Computed values

At the SevenNet-l3i5 (machine-learned potential) level, hexagonal Sr3Pt in P6322 shows a shear modulus (Hill average) of 9.38 GPa, a Young's modulus (Hill average) of 24.33 GPa, an elastic constant C11 of 30.69 GPa, an elastic constant C12 of 13.19 GPa, an elastic constant C13 of 14.37 GPa and an elastic constant C33 of 34.73 GPa.
According to r2SCAN, a Sc substitutional on Nb in rhombohedral Zr2Nb3Fe in R-3m (x_Sc = 16.7%) has a lattice constant a of 5.688 Å, a lattice constant c of 12.00 Å, a mean distance from the doped site to its 12 nearest neighbours of 2.974 Å and a change in volume per atom of 1.098 %.
At the LDA level, a (11-20) slab of rhombohedral CdS in R3m (thickness t = 8.2 Å) shows an ionization energy of 6.15 eV. In experiments on CdS (phase not stated), the ionisation energy is 7.26 eV (photothreshold).
At the r2SCAN+SOC level, a Bi substitutional on Sn in Cr3Si-type Mo3Sn (1-in-8 replacement) shows a substitution energy of 1.95 eV.
At the r2SCAN+D3(BJ) level, a neutral Ca monovacancy in cubic CaSiF6 in Fm-3m (32-site supercell) shows a net spin moment of the cell of 2 μB and a largest spin moment on one atom of 0.202 μB.
At the HSE06 level, a (001) slab of orthorhombic TaPd3 in Pmmn (thickness t = 14.5 Å) shows a computed band gap of 0.00 eV.
At the HSE06 level, a (010) slab of orthorhombic Li3BrI2 in Imm2 (thickness t = 13.1 Å) shows a surface energy of 0.13 J/m2.
According to LDA, a (010) slab of monoclinic PbCd2Se3 in C2/c (thickness t = 12.3 Å) has an electron affinity of 4.31 eV.
According to r2SCAN, a Si substitutional on Ga (next to 4 Sb) in monoclinic Ga6AsSb5 in C2 (1-in-24 replacement) (remark: doubtful) has a substitution energy of 1.24 eV.
According to r2SCAN, the (110) surface of BaPdS2 in Cmcm (5.7 Å film) has an electron affinity of 2.74 eV.
At the r2SCAN+SOC level, a neutral Pd vacancy (next to 3 Tl and 6 Y) in YPdTl in P31m (27-atom cell) shows a density of states within about 0.4 eV of the Fermi level of 0.588 states/eV per atom.
At the PBEsol level, orthorhombic Mg2NiCoSb2 in Ibam shows a net magnetic moment of 0.15 μB/atom.
According to PET-OMat-S (machine-learned potential), RhPtNi2 in P4mm has a shear modulus (Hill average) of 92.10 GPa, a Young's modulus (Hill average) of 241.2 GPa, an elastic constant C11 of 345.1 GPa, an elastic constant C12 of 144.1 GPa, an elastic constant C13 of 174.6 GPa and an elastic constant C33 of 242.9 GPa.
At the HSE06 level, palmierite-type Sr3V2O8 shows a computed widest gap near the Fermi level of 5.288 eV and a computed gap between filled and empty levels of 5.288 eV. In experiments on it, the optical gap is 3.85 eV (rhombohedral, fundamental absorption boundary, optical absorption).
According to rVV10, orthorhombic Nb2WVS8 in Pmm2 has a density of states within about 0.4 eV of the Fermi level of 0.467 states/eV per atom and a largest spin moment on one atom of 1.015 μB.
According to B3PW91, cubic CaPd3S4 in Pm-3n (remark: doubtful) has a computed widest gap near the Fermi level of 0.390 eV and a computed gap between filled and empty levels of 0.390 eV.
According to r2SCAN+SOC, a neutral W monovacancy in cubic WMo3 in Pm-3n (supercell of 32 atoms, under tungsten-rich conditions) (remark: doubtful: it includes the strain energy of another functional's geometry) has a formation energy of 3.33 eV.
At the HSE06 level, a (100) film of La2IrGe (about 11 Å thick (on the ordered crystal's own axes)) shows a computed band gap of 0.00 eV.
According to ADP (force field), a (001) slab of δ-Cr (thickness t = 8.4 Å) has a surface energy of 2.11 J/m2. As measured, Cr (bcc, Im-3m) has a mean surface energy of 2.2 J/m².
At the r2SCAN level, an As substitutional on Se (next to 1 Mn, 1 Nb and 2 V) in triclinic NbVMnSe4 in P1 (1-in-16 replacement) (remark: doubtful: the cells may differ in a second way, such as a distortion that only some of them made, so their differences needn't come from the stated change) shows a substitution energy of 0.81 eV.
At the r2SCAN level, rhombohedral BiAlO3 in R3c shows a hole mass (harmonic mean over directions) of 1.558 m_e.
According to r2SCAN, a (11-20) slab of rhombohedral KHS in R3m (thickness t = 12.3 Å) has an ionization energy of 5.02 eV.
At the r2SCAN level, the (100) surface of BaMgO2 in P4/nmm (7.8 Å film) shows a surface energy of 0.97 J/m2.
According to r2SCAN, a neutral Ge monovacancy in orthorhombic Y3GeC in Cmcm (30-site supercell) has a density of states within about 0.4 eV of the Fermi level of 0.737 states/eV per atom.